Within r²SCAN, orthorhombic HfN4NbZr2 [Pmmm] is found to have a density of states N(E) averaged over approximately E_F ± 0.2 eV of 0.326 states/eV per atom.
Within r²SCAN, Cd2LaZn3 [P6/mmm] (on the lattice of Mg2LaZn3) is found to have a density of states N(E) averaged over approximately E_F ± 0.2 eV of 0.372 states/eV per atom, a polarization-averaged intraband plasma energy of 4.191 eV, a ħω_p,ab of 3.869 eV, a ħω_p,c of 4.771 eV, a ρ_0λ averaged over transport directions of 18.55 10⁻¹⁶ Ω m² and a ρλ figure of merit for basal-plane transport of 20.57 10⁻¹⁶ Ω m².
Within GGA-PBEsol, rhombohedral ordered PbZnS1.5Se0.5 [R-3m] is found to have a density of states N(E) averaged over approximately E_F ± 0.2 eV of 0.056 states/eV per atom.
Ti4W [I4/m] was studied in r²SCAN+rVV10, where its density of states N(E) averaged over approximately E_F ± 0.2 eV equals 1.515 states/eV per atom.
tetragonal NbPt3 [I4/mmm] was studied in optB88-vdW, where its density of states N(E) averaged over approximately E_F ± 0.2 eV equals 0.549 states/eV per atom and its mean Fermi speed equals 4.477 10⁵ m/s.
Within GGA-PBEsol, hexagonal CoMoSi [P-62m] (using the TiCoSi cell parameters) (remark: doubtful: the average over energy may be far from the value at the Fermi level itself, and can even change the other way) is found to have a density of states N(E) averaged over approximately E_F ± 0.2 eV of 1.212 states/eV per atom.
Within rVV10, rhombohedral ordered NaGaS1.5Se0.5 [R3m] (using the In2Ga2S3Se cell parameters) is found to have a density of states N(E) averaged over approximately E_F ± 0.2 eV of 0.754 states/eV per atom.
orthorhombic ruthenium diboride ((010) in-plane biaxial strain of +1%, no out-of-plane cell relaxation) was studied in HSE, where its density of states N(E) averaged over approximately E_F ± 0.2 eV equals 0.127 states/eV per atom.
tetragonal CNVZr [P4/nmm] (using the VTiCN cell parameters) was studied in HISS+SOC, where its density of states N(E) averaged over approximately E_F ± 0.2 eV equals 0.332 states/eV per atom.
Within WC, cubic Ag3PSe4 [P-43m] is found to have a density of states N(E) averaged over approximately E_F ± 0.2 eV of 0.206 states/eV per atom.
Pd4PtAg4 [I4/mmm] (+1% uniaxial strain along [001]) was studied in r²SCAN, where its density of states N(E) averaged over approximately E_F ± 0.2 eV equals 0.469 states/eV per atom, its energy difference ΔE with respect to the unstrained lattice equals 0.386 meV/atom and its axial stress under uniaxial loading (tensile positive) equals 0.695 GPa.
Within WC, tetragonal C3Hf2Ta [I4/mmm] is found to have a density of states N(E) averaged over approximately E_F ± 0.2 eV of 0.218 states/eV per atom.
cubic OSc3W [Pm-3m] was studied in r²SCAN+D3(BJ), where its density of states N(E) averaged over approximately E_F ± 0.2 eV equals 0.503 states/eV per atom.
tetragonal PSTi [P4/nmm] was studied in SG4, where its density of states N(E) averaged over approximately E_F ± 0.2 eV equals 0.492 states/eV per atom.
Ga3SbNAs3 [Pmm2] was studied in GGA-PBEsol, where its density of states N(E) averaged over approximately E_F ± 0.2 eV equals 0.458 states/eV per atom.
Within GGA-PBEsol, Sn3Ge4C [P3m1] (+2% uniaxial strain along [0001], other dimensions held) (remark: doubtful) is found to have a density of states N(E) averaged over approximately E_F ± 0.2 eV of 0.162 states/eV per atom.
W3Mo [Cmmm] (on the lattice of W3Cr) was studied in r²SCAN, where its density of states N(E) averaged over approximately E_F ± 0.2 eV equals 0.435 states/eV per atom and its mean Fermi speed equals 8.264 10⁵ m/s.
tetragonal Ru5Si4Ta [P4/mmm] (+0.75% (110) biaxial strain) was studied in r²SCAN, where its density of states N(E) averaged over approximately E_F ± 0.2 eV equals 0.351 states/eV per atom and its mean in-plane normal stress in the tension-positive convention equals 2.810 GPa.
tetragonal PdPt3 [I4/mmm] was studied in BLYP, where its density of states N(E) averaged over approximately E_F ± 0.2 eV equals 1.833 states/eV per atom and its mean Fermi speed equals 3.075 10⁵ m/s.
Within r²SCAN, Hf2ZrTiSi2 [Fmm2] is found to have a density of states N(E) averaged over approximately E_F ± 0.2 eV of 0.420 states/eV per atom, a polarization-averaged intraband plasma energy of 3.247 eV and a ρ_0λ averaged over transport directions of 21.04 10⁻¹⁶ Ω m².
CrB-type YGe [Cmcm] was studied in mBEEF, where its density of states N(E) averaged over approximately E_F ± 0.2 eV equals 0.482 states/eV per atom and its mean Fermi speed equals 4.760 10⁵ m/s.
Within WC, orthorhombic PtSi3Ti4 [Cmmm] is found to have a density of states N(E) averaged over approximately E_F ± 0.2 eV of 0.660 states/eV per atom.
cubic Mo2NbTi [Fm-3m] was studied in GGA-PBEsol, where its density of states N(E) averaged over approximately E_F ± 0.2 eV equals 1.092 states/eV per atom and its mean Fermi speed equals 5.129 10⁵ m/s.
trigonal PtS2Se4Ti2 [P3m1] was studied in LDA, where its density of states N(E) averaged over approximately E_F ± 0.2 eV equals 0.295 states/eV per atom.